Calculated properties

monoclinic IrSe₄Sn (space group C2/m), -1.6% (100) biaxial strain; vdW-DF-cx; volume 22.9 Å³ per atom